compound	symmetry	case	functional	surface energy [J/m²]
Pd5AlTe	P4/mmm	(001) surface	r2SCAN meta-GGA	0.8
orthorhombic BaGe2	-	(100)-oriented surface	r2SCAN meta-GGA	0.5